Computed values

Task: estimate the LAK on r2SCAN geometries result for a Ga atom (bonded to 4 O; 3.71 Å from the defect) at interstitial H (charge -1; as a hydroxyl; nearest metals Ga at 2.4 Å, Ga at 2.6 Å, Ga at 2.9 Å, Zn at 3.0 Å and Ga at 3.1 Å) in a-Ga-Zn-O (cation ratio Ga:Zn = 2:1) (remark: such values missed their lab check; a learned potential made the glass; metals trap two of the electrons).
Answer: quadrupole coupling C_Q of ⁷¹Ga 20.4 MHz

Task: estimate the LAK on r2SCAN geometries result for a Ga atom (bonded to 4 O; to 5 O without the defect; 3.65 Å from the defect) at interstitial H (charge -1; as a hydroxyl; nearest metals Ga at 2.4 Å, Ga at 2.6 Å, Ga at 2.7 Å, Ga at 2.7 Å and Ga at 2.8 Å) in a-In-Ga-O (cation ratio In:Ga = 1:5) (remark: such values missed their lab check; a learned potential made the glass; metals trap two of the electrons, and in HSE06 such forms are almost never as stable as charge +1).
Answer: quadrupole coupling C_Q of ⁷¹Ga -18.7 MHz

Task: estimate the LAK on r2SCAN geometries result for a Ga atom (bonded to 5 O; 2.42 Å from the defect) at interstitial H (charge -1; as a hydroxyl; nearest metals Ga at 2.4 Å, Ga at 2.6 Å, Ga at 2.7 Å, Zn at 3.0 Å and Ga at 3.2 Å) in amorphous Ga-Zn oxide (Ga:Zn = 5:1) (remark: such values missed their lab check; a learned potential made the glass; metals trap two of the electrons).
Answer: quadrupole coupling C_Q of ⁷¹Ga -21.4 MHz

Task: estimate the LAK on r2SCAN geometries result for a Ga atom (bonded to 4 O; 3.14 Å from the defect) at interstitial H (charge -1; as H on metal; nearest metals Zn at 1.7 Å, Zn at 1.7 Å, Ga at 3.1 Å, Ga at 3.2 Å and Ga at 3.4 Å) in a-Ga-Zn-O (cation ratio Ga:Zn = 1:1) (remark: such values missed their lab check; a learned potential made the glass; usually not the lowest form at this charge).
Answer: quadrupole coupling C_Q of ⁷¹Ga 18.8 MHz

Task: estimate the r2SCAN with semicore states result for a Ga atom (bonded to 4 O at 1.78 to 1.87 Å) (the higher in coupling of 2 such) in a-InGaZnO (In:Ga:Zn = 1:4:1) (pristine structure from quench run 5) (remark: such values missed their lab check; a learned potential made the glass).
Answer: quadrupole coupling C_Q of ⁷¹Ga -23.4 MHz

Q: What does LAK on r2SCAN geometries give for a Ga atom (bonded to 5 O at 1.83 to 1.99 Å) in amorphous In-Ga-Zn oxide (In:Ga:Zn = 2:3:1) (defect-free, quenched sample 5) (remark: such values missed their lab check; a learned potential made the glass)?
A: The quadrupole coupling C_Q of ⁷¹Ga is 23.5 MHz.

Q: What does HSE06 on r2SCAN geometries give for a Ga atom (bonded to 4 O; 3.35 Å from the defect) at an O vacancy (charge 0; the missing O was bonded to 3 Ga; nearest metals Ga at 1.4 Å, Ga at 1.5 Å, Ga at 2.8 Å, Ga at 3.2 Å and Ga at 3.3 Å) in amorphous form of Ga2O3 (remark: such values missed their lab check; a learned potential made the glass)?
A: The quadrupole coupling C_Q of ⁷¹Ga is 16.9 MHz.